DFT results

the reaction H2O* → OH* + H* on Ru(0001) precovered with 3.1 Me-amd per nm², 1.59 nm² cell, Me-amd: N,N'-dimethylacetamidinate; r2SCAN+rVV10//rev-vdW-DF2 (remark: not checked against measurements); reaction energy (each species adsorbed separately) -0.75 eV
monoclinic HfO2(-111), hydroxylated with 2.3 nm⁻² terminal OH, 2.3 nm⁻² bridging OH and 2.3 nm⁻² H2O, reaction O-H* + MgCp2 → O-Mg(C5H5)* + CpH (first ligand exchange), surface supercell of 1.31 nm²; r2SCAN+rVV10 (remark: not checked against measurements); reaction energy (from the separated reactants to the separated products) -1.44 eV; reaction energy (from the separated reactants to the adsorbed products, before desorption) -1.68 eV; desorption energy of the gaseous product 0.24 eV
RuAl(110) with a terrace F coverage of 9.0 nm⁻², etch step *RuF3 + *F → RuF4(g) (the Ru is an adatom, and takes F from the terrace), cell area 1.00 nm²; RPBE//r2SCAN+rVV10 (remark: not checked against measurements; its electronic state is in doubt; other bonds change too; r2SCAN+rVV10's magnetism here may be an artefact; the initial surface has a lower form; the open-shell product is less sure); reaction energy (to the separated products) 2.82 eV
surface reaction CH3N(CH3)CH2CH2_ads → N(CH3)2_ads + C2H4_ads on Ni2Al3(10-11), Al termination; rev-vdW-DF2 (remark: not checked against measurements); reaction energy (each species adsorbed separately) -0.80 eV
a-Si3N4 with coverages of 4.3 nm⁻² for F and 4.3 nm⁻² for NH, etch step (*N)2(*NH)SiF + HCl(g) → (*N)(*NH)SiClF + *NH (HCl breaking the Si-N back bond (to *N)), 1.16 nm² slab cell, reaction at the Si with starting bonds of 1.59 Å to F and 1.69, 1.80 and 1.84 Å to N, of which the 1.80 Å one is cleaved; r2SCAN+rVV10 (remark: not checked against measurements; a ligand bridges two atoms, which the equation doesn't show; its edge-sharing tetrahedra may be unusually reactive; one patch of a glass that a learned potential made; one site of one small amorphous model; the surface is metastable, as it has a lower form); reaction energy (from the separated reactants to the product) 0.15 eV
step from cyclo[CCH(O)CH2CH2CHCHCH2CH2]* and O* (initial state) to cyclo[CCH(O)CH2CH2CCHCH2CH2]* and OH* (final state) on the Ir(100) facet; r2SCAN+rVV10//rev-vdW-DF2 (remark: not checked against measurements); reaction energy (each species adsorbed separately) -0.65 eV
surface dissociation step CH2C(CH)NCCHN* + * → CH2C(C)NCCHN* + H* on Co/Si-terminated CoSi2(110); rev-vdW-DF2 (remark: not checked against measurements); reaction energy (each species adsorbed separately) 0.96 eV
the reaction Zr(CH3O)(MeCp)* → Zr(MeCp)* + CH3O* on Al-terminated D023-ZrAl3(110); r2SCAN+rVV10//rev-vdW-DF2 (remark: this method puts whole depositions too far uphill); reaction energy (each species adsorbed separately) -0.08 eV
Ge(111) with one H bonded to every outermost Ge atom, etch step (*Ge)GeF3 + F(g) → *Ge• + GeF4(g) (F• breaking the last Ge-Ge back bond; once the site has reacted with 2 HF), cell area 1.25 nm²; r2SCAN+rVV10 (remark: not checked against measurements; its electronic state is in doubt); reaction energy (from the separated reactants to the separated products) -2.96 eV; reaction energy (from the separated reactants to the adsorbed products, before desorption) -3.27 eV; desorption energy of the gaseous product 0.31 eV
surface reaction SiI4_ads → SiI3_ads + I_ads on tetragonal MoSi2(110) terminated by both Mo and Si atoms; optB88-vdW//rev-vdW-DF2 (remark: not checked against measurements); reaction energy (each species adsorbed separately) -0.80 eV
the reaction Pt(MeCp)* → Pt(cyclo[C(CH2)CHCHCHCH])* + H* on Pt(111); RPBE//rev-vdW-DF2 (remark: this method puts whole depositions too far uphill; an adsorbate's ring lies on the surface, and has nearly left its metal); reaction energy (each species adsorbed separately) 0.84 eV
a-SiO2 (4.1 F/nm²), etch step (*O)2SiF2 + CF2(g) → (*O)SiF2-CF2-*O (CF2 inserting into the Si-O back bond; once the site has reacted with 1 HF), 1.45 nm² cell, site where one silicon atom initially has bonds of 1.56 and 1.57 Å to fluorine and 1.60 and 1.60 Å to oxygen and loses the 1.60 Å bond; rev-vdW-DF2//r2SCAN+rVV10 (remark: not checked against measurements; an adsorbed atom ends beneath the surface; one patch of a glass that a learned potential made; one site of one small amorphous model; the surface is metastable, as it has a lower form); reaction energy (from the separated reactants to the product, at the best site found) -1.07 eV
elementary step CH3OH* → CH3* + OH* on Mo(321) at an F precoverage of 10.8 nm⁻², A = 1.11 nm²; optB88-vdW//rev-vdW-DF2 (remark: not checked against measurements); reaction energy (each species adsorbed separately) -0.87 eV
reaction Rh(cyclo[CH2CH2CHCHCH2CHCHCH])(Cp)* → Rh(Cp)* + cyclo[CH2CH2CHCHCH2CHCHCH]* on Rh(100); r2SCAN+rVV10//rev-vdW-DF2 (remark: this method puts whole depositions too far uphill; an adsorbate's ring lies on the surface, and has nearly left its metal); reaction energy (each species adsorbed separately) -0.44 eV
adsorbate-free m-ZrO2(001), etch step *OH + *OH → *O + H2O(g) (H2O forming from OH and a neighbouring OH; once the site has reacted with 2 HBr), cell area 1.07 nm²; r2SCAN+rVV10 (remark: not checked against measurements; the initial surface may have a lower form; the surface is metastable, as it has a lower form); reaction energy (to the separated products) 1.45 eV
Si(CH3)2(CHCH2)(ads) → Si(CH3)(CHCH2)(ads) + CH3(ads) on η2-phase CuAl(001), Al/Cu-terminated, Miller indices referred to axes b < c < a; optB88-vdW//rev-vdW-DF2 (remark: not checked against measurements); reaction energy (each species adsorbed separately) 0.22 eV
cyclo[CH(O)CHCHCHCHCH]* → C6H6* + O* on W(110); RPBE//rev-vdW-DF2 (remark: not checked against measurements); reaction energy (each species adsorbed separately) -1.91 eV
diamond(110) surface, elsewhere covered by H, reaction SiH3* → SiH2* + H* (decomposition of an adsorbed fragment; the group's H moves to a surface C atom that is bonded to its site) at two bonded surface atoms (C-SiH3 and bare C), simulation cell of area 1.07 nm²; RPBE//r2SCAN+rVV10 (remark: not checked against measurements; the reference surface relaxed to a lower form); reaction energy -0.08 eV
CH3* → CH2* + H* on the Al-terminated NiAl(100) surface; optB88-vdW//rev-vdW-DF2 (remark: not checked against measurements); reaction energy (each species adsorbed separately) -0.26 eV
breakdown of Hf(NH3)Br3 already adsorbed on Hf/N-terminated HfN(100) into HfBr3* and NH3*; rev-vdW-DF2 (remark: this method puts whole depositions too far uphill); reaction energy (each species adsorbed separately) 0.11 eV
TiO2 glass, reaction Ti-O + CH3OH → Ti-OCH3 + H-O of one molecule with one Ti-O bond, at one Ti–O–Ti linkage of 155°, 1.93 Å breaking bond selected for a low-energy final state, target Ti bonded to 5 O, leaving O to 2 Ti; PBE0-D3(BJ) on r2SCAN+rVV10 geometries (remark: the same calculation in r2SCAN+rVV10 missed its lab check on reaction energies; a learned potential made the glass; other bonds change too; the search is unsure in glasses with a metal; the attacked bond doesn't fully break; includes a lasting rearrangement of the glass); reaction energy (from the free gas and the empty glass, negative if favourable) -0.12 eV
reaction H2* → 2 H* on Si-terminated IrSi(011) (axes b < a < c) precovered with 15.3 Si per nm², A = 1.57 nm²; r2SCAN+rVV10//rev-vdW-DF2 (remark: not checked against measurements; a stray imaginary mode, so a lower structure may lie near; the surface itself rearranges; the layer is metastable); reaction energy (each species adsorbed separately) -1.74 eV
O* + NH2* → OH* + NH* on Si-terminated Mo5Si3(110); rev-vdW-DF2 (remark: not checked against measurements); reaction energy (each species adsorbed separately) 0.51 eV
GeSe glass, reaction Ge-Ge + NH3 → Ge-NH2 + H-Ge of one molecule with one Ge-Ge bond, lowest of all such bonds tested; r2SCAN on r2SCAN+rVV10 geometries (remark: the same calculation in r2SCAN+rVV10 missed its lab check on reaction energies; a learned potential made the glass); reaction energy (from the free gas and the empty glass, negative if favourable) 0.61 eV